With PBEsol, we obtain for rhombohedral SrPb$_{2}$Al$_{3}$Ge$_{3}$H$_{3}$ (R3) a bulk modulus of 52 GPa.

With SevenNet-0 (machine-learned potential), we obtain for Na3I2Cl (C2/c) a formation energy of -1.53 eV/atom.

Calculations on a Re-for-Nb substitution (ReNb) (site 2 of 2) in monoclinic LaYNb$_{2}$O$_{8}$ (C2) (1-in-4 replacement) with PBE yield a net spin moment of the cell of 2 μB and a largest spin moment on one atom of 1.538 μB.

Calculations on the (11-20) surface of CoPd (R-3m) (5.3 Å film) with PBEsol yield a work function of 4.64 eV.

With EAM (force field), we obtain for tetragonal FeCoPd (I4mm) an elastic constant C44 of 94.87 GPa.

With PBEsol, we obtain for orthorhombic Na$_{5}$LiC$_{6}$ (Imm2) a transverse speed of sound in a polycrystal of 2.723 km/s and an elastic Debye temperature of 356.8 K.

Calculations on orthorhombic SiSe$_{2}$ (Fdd2) with LDA yield a formation energy of -0.38 eV/atom. Measurements on SiSe2 (phase not stated) find a formation enthalpy of -177.6 kJ/mol (single crystal, 298.15 K, fluorine combustion calorimetry).

Calculations on monoclinic Cs$_{4}$Sn$_{3}$PbI$_{12}$ (Pm) with PET-OMat-S (machine-learned potential) yield a volume of 47.6 Å³/atom.

With PBE, we obtain for monoclinic YInB$_{2}$N$_{4}$ (Cm) a shortest distance between two atoms of 1.431 Å.

With LDA, we obtain for the (10$\bar{1}$0) face of rhombohedral BaCP$_{2}$ (R$\bar{3}$m) (9.0 Å slab) (remark: doubtful: it includes the strain energy of another functional's geometry) a surface energy of 0.04 J/m2.

Calculations on triclinic W$_{4}$Se$_{5}$Te$_{3}$ (P1) with LDA yield a calculated widest gap near the Fermi level of 0.869 eV and a calculated gap between filled and empty levels of 0.869 eV.

With PBEsol, we obtain for orthorhombic PbSn (Pmma) a volume of 37.9 Å³/atom.

Calculations on the (10-10) surface of wurtzite GaN (P63mc) (8.4 Å film) with PBE+D3(BJ) yield an ionization energy of 5.66 eV. In experiments on GaN (P63mc), the ionisation energy is 7.5 eV (p-type; sum of electron affinity and band gap).

Calculations on Zr10SiAsSb6 (P-31m) with MACE-MPA-0 (machine-learned potential) yield a volume of 21.2 Å³/atom.

With PBE, we obtain for the (001) surface of MoSi (P213) (7.3 Å film) a work function of 4.20 eV.

With PBEsol, we obtain for the (010) face of monoclinic In$_{2}$GaAsP$_{2}$ (Cc) (6.2 Å slab) an electron affinity of 4.81 eV.